{"compound": "reaction Cu(dmap)2* + H* → Cu(dmap)* + Hdmap* on Al/Cu-terminated θ-CuAl2(101)", "system": "Hdmap: 1-dimethylamino-2-propanol, dmap: 1-dimethylamino-2-propoxide", "method": "harmonic transition-state theory on r2SCAN+rVV10//rev-vdW-DF2", "remark": "the same calculation in rev-vdW-DF2 missed its lab check on barriers; the barrier may be far too high, as the path may not begin at the reactant's lowest pose; only an estimate, as no saddle converged", "log10 of the backward rate constant in s⁻¹ (300 °C, per site at unit coverages)": 3.1}